Simulation summary

PBEsol ΔSCF on r²SCAN+rVV10 geometries gives a surface Al atom (bonded to 3 O, and to N of the adsorbate; 0.4 Å above the adsorbate-free surface's top heavy atom; Al-O 1.72 to 1.73 Å, Al-adsorbate N 1.99 Å) beside intact adsorbed Ta(NMe2)5 on bare α-Al2O3(0001) (coverage 0.73 per nm²) (remark: its lab check passed, but had no case like this; partly dissociated, with a bond stretched by over 18%; its calibration, in a metal, may not carry over; at best metastable, as a reacted form is lower) an Al 2p3/2 BE (vs. E_vac of the adsorbate-free surface, one-point calibration to experiment) of 77.91 eV. HSE06 ΔSCF on r²SCAN+rVV10 geometries gives a surface Al atom (bonded to 3 N, and to C of the adsorbate; 0.1 Å above the adsorbate-free surface's top heavy atom) beside intact adsorbed AlEt3 on pristine AlN (10-10) facet (coverage 1.08 per nm²) (remark: its lab check passed, but had no case like this; partly dissociated, with a bond stretched by over 18%; its calibration, in a metal, may not carry over; at best metastable, as a reacted form is lower) an Al 2p3/2 BE (vs. E_vac of the adsorbate-free surface, one-point calibration to experiment) of 78.01 eV. r²SCAN ΔSCF on r²SCAN+rVV10 geometries predicts that a surface Al atom (bonded to 9 Al, and to W of the adsorbate; level with the adsorbate-free surface's top heavy atom; one of 2 alike) beside the adsorbed product of the step WCl5 → WCl4* + Cl* on uncovered (111) face of aluminum (coverage 0.91 per nm²) (remark: its lab check passed, but had no case like this; the product may have lower forms) has a binding energy of the Al 2p3/2 photoemission line (zero at the Fermi level, calibrated using one measured line) of 72.46 eV, an Al 2p3/2 BE shift from the substrate signal of -0.19 eV, an Al 2p3/2 XPS shift due to initial-state effects, measured from the substrate's own peak of -0.26 eV and a core-hole screening contribution to the Al 2p3/2 BE shift relative to the substrate signal of 0.07 eV.